First-principles data

With r2SCAN, we obtain for MgTl₂Bi (P4/mmm, tetragonal) a heat of formation of -0.03 eV/atom.
With r2SCAN+D4, we obtain for CdCl2-type cadmium bromide a heat of formation of -1.06 eV/atom. Measurements on it find a formation enthalpy of -75.8 kcal/mol (298 K).